First-principles data

formula	space group	functional	computed G0W0+SOC direct band gap [eV]	computed minimum direct gap minus fundamental gap from G0W0 with spin-orbit coupling [eV]
AgVF6	R-3	G0W0@r2SCAN (with r2SCAN's spin-orbit coupling added)	3.04	0.00
anti-Ruddlesden-Popper Sr4Sb2O	I4/mmm, #139	G0W0@r2SCAN (with r2SCAN's spin-orbit coupling added)	2.06	0.15
Ba2AsI	R-3m	G0W0@r2SCAN (with r2SCAN's spin-orbit coupling added)	2.25	0.00
CaHSeI	Ima2, #46	G0W0@r2SCAN (with r2SCAN's spin-orbit coupling added)	5.65	0.24
CaZn2AsP	P2/m, #10	G0W0@r2SCAN (with r2SCAN's spin-orbit coupling added)	1.59	0.07
Sr2AsH	R-3m, #166	G0W0@r2SCAN (with r2SCAN's spin-orbit coupling added)	2.43	0.20
BaBiO2Cl	Cmcm, #63	G0W0@r2SCAN (with r2SCAN's spin-orbit coupling added)	4.73	0.03
AgScO2	P63/mmc	G0W0@r2SCAN (with r2SCAN's spin-orbit coupling added)	4.35	0.65
cesium lithium molybdate	Cm, #8	G0W0@r2SCAN (with r2SCAN's spin-orbit coupling added)	7.46	0.01
bismuth oxide	Iba2, #45	G0W0@r2SCAN (with r2SCAN's spin-orbit coupling added)	3.41	0.27
zirconium selenite	P21, #4	G0W0@r2SCAN (with r2SCAN's spin-orbit coupling added)	6.69	0.07
KHBr2	I4/mcm	G0W0@r2SCAN (with r2SCAN's spin-orbit coupling added)	7.13	0.00